1. rhombohedral BiRh₃Ca₂ (R3̄m): r²SCAN volumetric mass density 8.36 g/cm³, cohesion energy 4.29 eV atom⁻¹, total DOS at the Fermi energy 0.51 per eV per atom